Simulation summary

1. reaction in water from reactants Si(NH2)3(NHBH2) and H3PO4 to products BH2(NH2) and Si(NH2)3(OP(O)(OH)2), 1 M in pure H2O, no dissociation, no explicit solvent waters: DLPNO-CCSD(T)/CBS//B3LYP-D4 plus ωB97M-V/SMD solvation (remark: checked against only a few measurements) Gibbs energy of reaction at 25 °C -90.2 kJ/mol
2. solution-phase reaction SiF2(OSiH3)2 + H2SO4 → SiF2(OSiH3)(OS(O)2(OH)) + SiH3(OH) (solvent: water), 1 M in pure H2O, no dissociation, no explicit solvent waters: PBE0-D3(BJ)/SMD//B3LYP-D4 (remark: checked against only a few measurements) Gibbs energy of reaction at 25 °C 42.8 kJ/mol
3. aq. reaction producing GeH4 + GeCl(OH)2(GeH3) from HCl + Ge(OH)2(GeH3)2, 1 M in pure H2O, no dissociation, no explicit solvent waters: r²SCAN-D4/SMD//B3LYP-D4 (remark: checked against only a few measurements) Gibbs energy of reaction at 25 °C -63.3 kJ/mol
4. aq. reaction producing Si(OCH3)(OSiH3)3 + H2SO4 from Si(CH3)(OSiH3)3 + S(O)2(OH)(OOH), 1 M in pure H2O, no dissociation, no explicit solvent waters: DLPNO-CCSD(T)/CBS//B3LYP-D4 plus ωB97M-V/SMD solvation (remark: checked against only a few measurements) Gibbs energy of reaction at 25 °C -352.5 kJ/mol
5. the aqueous reaction HBr + Ta(O)(OH)2(OTa(O)(OH)2) → Ta(O)Br(OH)2 + Ta(O)(OH)3, undissociated molecules at 1 mol/L in pure water, no explicit solvent: LC-ωPBE-D3(BJ)/SMD//B3LYP-D4 (remark: checked against only a few measurements) Gibbs energy of reaction at 25 °C -4.4 kJ/mol
6. aq. reaction producing H2O + Ge(OH)3(SiH3) from H2O2 + GeH(OH)2(SiH3), 1 M in pure H2O, no dissociation, no explicit solvent waters: ωB97M-V/SMD//B3LYP-D4 (remark: checked against only a few measurements) Gibbs energy of reaction at 25 °C -381.6 kJ/mol, electronic energy of reaction -399.1 kJ/mol
7. the aqueous reaction HF + GeCl(OH)2(OGeH3) → GeH3(OH) + GeFCl(OH)2, undissociated molecules at 1 mol/L in pure water, no explicit solvent: r²SCAN-D4/SMD//B3LYP-D4 (remark: checked against only a few measurements; the continuum hydrates HF too weakly) Gibbs energy of reaction at 25 °C -21.9 kJ/mol
8. aq. reaction producing CH3COOH + GeH3(OH) from CH3C(O)OOH + GeH4, 1 M in pure H2O, no dissociation, no explicit solvent waters: PBE0-D3(BJ)/SMD//B3LYP-D4 (remark: checked against only a few measurements) Gibbs energy of reaction at 25 °C -352.1 kJ/mol